Zr5Ag (P4/mmm), neutral H interstitial, 24-atom cell, Ag-rich by r2SCAN+rVV10 → E_f -0.8 eV
Ga6NP3As2 (Pm), neutral gallium-on-arsenic antisite defect (Ga_As) (site 1 of 2), 24 atoms per supercell, pure elements as reference by r2SCAN+D3(BJ) (remark: doubtful) → E_f 1.9 eV